First-principles data

- Sc4Rh2PdSn (#166): r²SCAN small-sphere absorption in water over the 400–700 nm range 19 μm²/μm³, small-sphere absorption in water over the 700–1350 nm range 8.0 μm²/μm³